Simulation summary

We ran PET-OMAD-S (machine-learned potential) on GaAl2B2As5 in No. 44 (remark: without LO-TO splitting) and found that its top optical phonon is 611 cm-1.
When Sc2SnP in Cmcm is calculated with PET-OMat-S (machine-learned potential) (remark: without LO-TO splitting), the top optical phonon is 362 cm-1.
We ran DFT (PBEsol) on Zr2Mo3Ir in No. 166 (+1.5% shear strain between [11-20] and [1-100]) (remark: without LO-TO splitting) and found that its top optical phonon is 308 cm-1.
When BeAg2TiSe4 in No. 121 (on the lattice of BeAg2TiS4) is calculated with r²SCAN+D3(BJ) (remark: without LO-TO splitting), the top optical phonon is 562 cm-1.
When Ba3MoS6 in No. 12 is calculated with DFT (PBEsol) (remark: without LO-TO splitting), the top optical phonon is 390 cm-1.
When lead hafnium oxide in No. 160 (at 10 GPa) is calculated with DFT (PBEsol) (remark: without LO-TO splitting), the top optical phonon is 653 cm-1.
When Au2CdGeTe4 in I-42m is calculated with DFT (r2SCAN) (remark: without LO-TO splitting), the top optical phonon is 208 cm-1.
When zirconium(IV) telluride in No. 166 (+1% biaxial strain in the (0001) plane, other dimensions held) is calculated with BEEF-vdW (remark: without LO-TO splitting), the top optical phonon is 199 cm-1.
We ran DFT (r2SCAN) on β′-MoO3 in P21/c (remark: without LO-TO splitting) and found that its top optical phonon is 1029 cm-1. Measurements on MoO3 (Pnma) find a highest zone-centre phonon of 996 cm⁻¹ (298 K, b_u Mo-O1 stretch, infrared spectroscopy).
When TiRuCoGa in No. 216 (at 2 GPa) is calculated with SevenNet-0 (machine-learned potential) (remark: without LO-TO splitting), the top optical phonon is 194 cm-1.
We ran PET-OMAD-S (machine-learned potential) on Ge2ZnS2Te in P3m1 (remark: without LO-TO splitting) and found that its top optical phonon is 251 cm-1.
We ran PET-MAD-S 1.6 (machine-learned potential) on K2Na2HgAs2 in R-3m (remark: without LO-TO splitting) and found that its top optical phonon is 239 cm-1.
We ran HSEsol on Rb2Cu2HfS4 in No. 21 (+3% uniaxial strain along [001]) (remark: without LO-TO splitting) and found that its top optical phonon is 395 cm-1.
We ran DFT (PBEsol) on hexagonal yttrium disilicide (+1.2% shear strain between [0001] and [1-100]) (remark: without LO-TO splitting) and found that its top optical phonon is 416 cm-1.
We ran DFT (r2SCAN) on TiSeTe in F-43m (remark: without LO-TO splitting) and found that its top optical phonon is 282 cm-1.
When Nb5Ru in P4/mmm is calculated with hybrid DFT (HSE06) (remark: without LO-TO splitting), the top optical phonon is 252 cm-1.
We ran PBEsol+D3(BJ)-ATM+SOC on KAgPo in No. 129 (remark: without LO-TO splitting) and found that its top optical phonon is 137 cm-1.
When Au6Pd in No. 123 is calculated with SevenNet-l3i5 (machine-learned potential) (remark: without LO-TO splitting), the top optical phonon is 143 cm-1.
We ran DFT (r2SCAN) on BaGa2Se4 in No. 87 (remark: without LO-TO splitting) and found that its top optical phonon is 289 cm-1.
We ran DFT (PBEsol) on HfZrTi2Ni4Ge4 in No. 6 (remark: without LO-TO splitting) and found that its top optical phonon is 294 cm-1.
We ran DFT (PBEsol) on Mg8SeSTe6 in No. 6 (+1% uniaxial strain along [010]) (remark: without LO-TO splitting) and found that its top optical phonon is 314 cm-1.
We ran hybrid DFT (HSE06) on Cd4Hg2Se2TeS3 in C2 (at 4 GPa) (remark: without LO-TO splitting) and found that its top optical phonon is 299 cm-1.
We ran r²SCAN+D3(BJ) on VTeCl in No. 12 (remark: without LO-TO splitting) and found that its top optical phonon is 346 cm-1.
When TlScTe2 in R3m is calculated with DFT (PBEsol) (remark: without LO-TO splitting), the top optical phonon is 238 cm-1.